Calculated properties

With SevenNet-0 (machine-learned potential), we obtain for BrIK₂O₆ (R3m) (remark: doubtful: the cell and its end members may not have kept one structure) a ΔE_mix vs. R3m KO₃Br and R3m KO₃I of 4.041 meV per atom.